Simulation summary

formula	symmetry	system	theory	remark	result
3C-silicon carbide	-	aluminum incorporated on the carbon sublattice	hybrid DFT (HSE06)	a charge may not be stable; an unsure finite-size correction; not checked against measurements	ε(5+/4+) − E_v 0.08 eV; E_c − ε(5+/4+) 2.15 eV
alpha-alumina	-	complex formed by nitrogen incorporated on the oxygen sublattice and fluorine incorporated on the oxygen sublattice, most stable configuration of each charge state	DD-r2SCAN	its two charges lie on unlike sites or axes; not checked against measurements	ε(1+/0) − E_v 3.56 eV; d(E_T − E_V)/dp, +1/0 level 0 meV/GPa; pressure coefficient of the (+1/0) transition level relative to the conduction band, as depth below the CBM 50 meV/GPa
interstitial O in amorphous Ga-Zn oxide (Ga:Zn = 5:1)	-	at a site where it rests at charge 0 as a peroxide ion, with O bonded to Ga at 2.00 Å, Zn at 2.32 Å, and O bonded to Ga at 1.89 Å, Ga at 1.93 Å	DFT (r2SCAN)	a learned potential made the glass; not checked against measurements, and a related check on crystals missed; one site in one model	ε(0/2-) − E_v 0.71 eV
sinoite (disilicon dinitride oxide)	-	platinum incorporated on the silicon sublattice	hybrid DFT (HSE06)	spin-orbit coupling matters here, and is left out; less sure for a partly filled d or f shell; the host's gap may be too narrow	ε(1+/0) − E_v 1.05 eV; E_c − ε(1+/0) 5.54 eV; ε(0/1-) − E_v 2.41 eV; E_c − ε(0/1-) 4.19 eV; ε(1-/2-) − E_v 4.00 eV; E_c − ε(1-/2-) 2.60 eV
rhombohedral antimony telluride	-	phosphorus in an interstitial position	HSE06 + a hydrogenic model with r2SCAN's band mass	an unsure finite-size correction; a lower state may be missing; spin-orbit coupling matters here, and is left out; this method missed its lab check	ε(0/1-) − E_v 0.00 eV; E_c − ε(0/1-) 0.43 eV
wurtzite ZnO	P63mc	interstitial N, net spin 0 μB at charge +3 and 1 μB at charge +2	DFT (r2SCAN)	the same atoms are lower as another defect; one charge is never the lowest (negative U); one charge would lose its carrier to a band; this method missed its lab check	ε(3+/2+) − E_v -0.19 eV; E_c − ε(3+/2+) 1.45 eV
substitutional Sb on the Ga site in freestanding GaS monolayer	-	-	r2SCAN+rVV10 + spin-orbit coupling	such values missed their lab check	ε(0/1-) − E_v 2.27 eV; E_c − ε(0/1-) 0.53 eV; (0/-1) charge transition level relative to the vacuum level -4.22 eV; ε(1-/2-) − E_v 3.13 eV; E_c − ε(1-/2-) -0.33 eV; (-1/-2) charge transition level relative to the vacuum level -3.36 eV
m-zirconia	-	nitrogen in an interstitial position, most stable configuration of each charge state	DD-r2SCAN	not checked against measurements	ε(2+/1+) − E_v 2.49 eV; d(E_T − E_V)/dp, +2/+1 level -12 meV/GPa; pressure coefficient of the (+2/+1) transition level relative to the conduction band, as depth below the CBM 14 meV/GPa